[DFT (r2SCAN)] MoRuNi (P21/m), (010) surface, 10.6 Å film: mean distance to the nearest neighbour = 2.526 Å, distance between the film's outermost nuclei = 8.362 Å, shortest distance between two atoms = 2.475 Å
[DFT (PBEsol)] AlPt₃Fe₂ (Cmmm), (010)-oriented surface, t_film = 17.5 Å: mean distance to the nearest neighbour = 2.602 Å, distance between the film's outermost nuclei = 15.72 Å, shortest distance between two atoms = 2.540 Å